We ran r2SCAN+U on NH4Cu(HSeO3)2Cl (Pnma) and found that its atomic volume is 11.6 Å³ per atom.
We ran r2SCAN meta-GGA on Fe4SnAs12 (Im-3) and found that its atomic volume is 17.2 Å³ per atom.